First-principles data

[rev-vdW-DF2] the reaction CH3C(O)N* → CH3CN* + O* on Cu(111): r(C···O) of the scissile bond in the transition structure = 1.77 Å, ν‡ (magnitude of the imaginary frequency, fixed slab) = 385 cm⁻¹, Bader charge on the adsorbate in the transition state (net) = -1.03 e, zero-point energy correction to the forward activation energy = -0.06 eV
[rev-vdW-DF2] CH3OH* → CH3* + OH* on Si-terminated tetragonal MoSi2(112): r(C···O) of the scissile bond in the transition structure = 2.07 Å, ν‡ (magnitude of the imaginary frequency, fixed slab) = 378 cm⁻¹, Bader charge on the adsorbate in the transition state (net) = -0.49 e, zero-point energy correction to the forward activation energy = -0.16 eV